CuBe2GaS4 in I-42m was studied in r2SCAN+rVV10, where its compression modulus equals 95 GPa.